Simulation summary

Compound & Space group & Method & Remark & Result \\
\hline
Al₂Ga₃N₂Sb₃ & I-4m2, tetragonal & PET-MAD-S 1.6 (machine-learned potential) & - & elastic constant C11 69.21 GPa; elastic constant C12 88.08 GPa; elastic constant C13 70.15 GPa; elastic constant C33 106.8 GPa; elastic constant C44 23.56 GPa \\
K3Au3P2 & R-3m & MACE-MPA-0 (machine-learned potential) & doubtful: it relaxed to a cell whose proportions differ from the given one's by over 8% & elastic constant C11 14.03 GPa; elastic constant C12 9.67 GPa; elastic constant C13 14.47 GPa; elastic constant C33 44.23 GPa; elastic constant C44 1.02 GPa \\
GeNiPdZr & F-43m, cubic & HSE06 hybrid DFT & doubtful: the cell is unstable against strain in DFT & elastic constant C11 163.3 GPa; elastic constant C12 170.5 GPa; elastic constant C44 -0.77 GPa \\
Pd2InAl & Fm-3m & SevenNet-0 (machine-learned potential) & - & elastic constant C11 137.7 GPa; elastic constant C12 129.2 GPa; elastic constant C44 -16.58 GPa \\